DFT results

Compound & Symmetry & System & Method & Total magnetic moment per atom [μ_B/atom] \\
\hline
intermetallic CoCu & P-6m2 & uniaxial strain ∥ [11-20]: -1.6% & PBEsol & 0.83 \\